compound, space group, case, functional, calculated band gap [eV]
Mg3PtPd8, R-3m, -, HSE06, 0.0
SrC2, C2/m, -, WC, 2.4
KGaGeO4, I-4, "I-4-ordered, unlike-pair fraction 33%", PBEsol, 2.2
Zn4S2SeTe, Pm, -1.6% biaxial strain in the (001) plane, HISS, 2.0
CsRb3Cd4O2S4, P1, with the lattice vectors of CsRb3Cd4O2Se4, r2SCAN, 2.0
Tl2SnSeTe, P2_1/m, -, optB88-vdW, 0.6
C8H10N2, P2_1/c, under 2 GPa, HISS, 8.1
Pb2Mg2SSe3, P4mm, ε_biax = +3% in the (110) plane, HSE06, 1.4